First-principles data

With HSE06, we obtain for Sc4Hf3O12 in R-3 a volume per atom of 11.6 Å³/atom.
Calculations on Ga3IO8 in No. 65 with optB86b-vdW yield a volume per atom of 10.6 Å³/atom.
Calculations on Ta2V4O15 in P4/n with r2SCAN yield a volume per atom of 12.7 Å³/atom.
Calculations on Ga4NbCaS in No. 129 with r2SCAN yield a volume per atom of 18.6 Å³/atom.